{"formula": "Ba3W2O9", "sg": "C2/c", "xc": "HSE06", "theoretical minimum direct band gap [eV]": 4.46, "theoretical Eg^SOC [eV]": 4.39, "density ρ [g cm⁻³]": 7.66, "energy relative to the most stable decomposition products [meV per atom]": 19}
{"formula": "orthorhombic InS", "sg": "Pnnm", "xc": "HSE06, with r2SCAN's spin-orbit correction", "theoretical bandgap of the photodiode absorber [eV]": 1.81}
{"formula": "NbMo4", "sg": "R-3m", "xc": "r2SCAN, from the Fermi surface", "⟨ωp⟩ [eV]": 7.33}
{"formula": "CsMgP", "sg": "P4/nmm", "xc": "HSEsol", "net magnetization [μB/atom]": 0.0}
{"formula": "Pr2Ga2Ge (010)", "sg": "Immm", "xc": "r2SCAN", "specific surface energy [J m⁻²]": 0.7}
{"formula": "Rb5CuO2S", "sg": "P4/mmm", "xc": "r2SCAN+rVV10", "theoretical electronic band gap [eV]": 1.2}
{"formula": "defect chalcopyrite mercury indium selenide", "xc": "r2SCAN+rVV10", "remark": "without LO-TO splitting", "top zone-centre optical mode [cm⁻¹]": 220}
{"formula": "PrPd3Sb2", "sg": "C2/m", "xc": "r2SCAN", "bandwidth of hyperbolic dispersion [eV]": 0.00, "CIELAB chroma": 5, "perceptual lightness L*": 73, "a*": 0.00, "b* color value (+ yellow, − blue)": 5, "minimum plasma energy over polarizations [eV]": 2.10}
{"formula": "LiCu2Ge", "sg": "Fm-3m", "xc": "r2SCAN, from the optical spectrum", "free-carrier plasma frequency ωp [eV]": 7.70}
{"formula": "ScSbTe3", "sg": "R3m", "xc": "HSE06", "theoretical minimum direct band gap [eV]": 1.01, "theoretical Eg^SOC [eV]": 0.41}
{"formula": "Ba3Fe2O6", "sg": "R-3", "xc": "r2SCAN", "density ρ [g cm⁻³]": 5.12, "energy relative to the most stable decomposition products [meV per atom]": 34, "cohesive energy of the solid [eV atom⁻¹]": 5.34}
{"formula": "K2Nb3Cl9", "sg": "C2/m", "xc": "G₀W₀@r2SCAN", "electron energy at the onset of rapid impact ionization from G0W0 [eV]": 6.28, "theoretical Eg (G0W0, as used in the ionization rates) [eV]": 2.52, "G0W0 onset of fast hole-initiated impact ionisation [eV]": 6.0, "hot-electron lifetime 15 eV above the conduction band edge (G0W0) [fs]": 0.93}
{"formula": "Gd2PdP2", "sg": "P63/mmc", "xc": "r2SCAN", "density ρ [g cm⁻³]": 7.60, "energy relative to the most stable decomposition products [meV per atom]": 5, "cohesive energy of the solid [eV atom⁻¹]": 5.31, "Fermi-level density of states [per eV per atom]": 0.23}
{"formula": "SrIn2P2 (10-10)", "sg": "P63/mmc", "xc": "r2SCAN", "specific surface energy [J m⁻²]": 0.7}
{"formula": "cadmium tetraphosphide", "sg": "P21/c", "xc": "an independent-particle absorption spectrum (r2SCAN, shifted to HSE06's gap)", "theoretical offset of the absorption edge above Eg [eV]": 0.33}
{"formula": "Lu2Se", "sg": "P63/mmc", "xc": "PBEsol", "shear modulus [GPa]": 45, "Young's modulus [GPa]": 111}